DFT results

compound; space group; case; method; result
B1 LaSb; -; (001) in-plane biaxial strain of -1%; PET-OMat-S (machine-learned potential); lowest zone-centre optic mode frequency (negative when imaginary) 103.7 cm⁻¹
HgSO4; F-43m, #216; -; PBE; lowest zone-centre optic mode frequency (negative when imaginary) -148.9 cm⁻¹
Fe3Pt5; Pm, #6; -; MACE-MPA-0 (machine-learned potential); lowest zone-centre optic mode frequency (negative when imaginary) 47.08 cm⁻¹
AlS; -; sheet; PBEsol; lowest zone-centre optic mode frequency (negative when imaginary) 80.19 cm⁻¹
ThAu2Al2; P4/nmm, #129; +1.5% biaxial strain parallel to (110), zero out-of-plane strain; PBEsol; lowest zone-centre optic mode frequency (negative when imaginary) 49.73 cm⁻¹
TaAlN; P4/nmm, #129; -; PBEsol; lowest zone-centre optic mode frequency (negative when imaginary) 91.92 cm⁻¹
ZrSiO4; Cmmm, #65; external pressure of 6 GPa; MACE-MPA-0 (machine-learned potential); lowest zone-centre optic mode frequency (negative when imaginary) 121.0 cm⁻¹
In2GaYN4; Pm; -; MACE-MPA-0 (machine-learned potential); lowest zone-centre optic mode frequency (negative when imaginary) 73.39 cm⁻¹
AlBN2; P3m1; at 10 GPa; PBE; "lowest zone-centre optic mode frequency (negative when imaginary) 155.0 cm⁻¹; orientationally averaged electronic relative permittivity εr,∞ 4.774"
ZrTa2; I4/mmm, #139; -3% axial strain in the [001] direction; PET-MAD-S 1.6 (machine-learned potential); lowest zone-centre optic mode frequency (negative when imaginary) 121.1 cm⁻¹
Mg3CuO4; P2/m, #10; -; SevenNet-0 (machine-learned potential); lowest zone-centre optic mode frequency (negative when imaginary) -191.2 cm⁻¹
Na3P; Fm-3m, #225; fixed Na3As cell; PW91; lowest zone-centre optic mode frequency (negative when imaginary) 57.50 cm⁻¹